DFT results

| crystal | case | method | remark | highest occupied eigenvalue aligned to the electrostatic vacuum potential on the atom's side [eV] | bottom empty electronic level, measured from the vacuum level on the side where the atom sits [eV] |
|---|---|---|---|---|---|
| one Ni atom on free-standing monolayer 1T-ZrS2 with two S vacancies, one in each face and as close as they can be | where it lands, in a periodic sheet of 46 atoms | r²SCAN+rVV10 | the spin state depends on the k-mesh | -5.26 | -5.13 |